Calculated properties

At the PBE+D3(BJ) level, ordered W0.5Mo0.5S2 (space group No. 187) (+1% biaxial strain parallel to (0001)) shows a strain-induced change in total energy of 2.851 meV/atom and a mean biaxial stress (tension positive) of 2.817 GPa.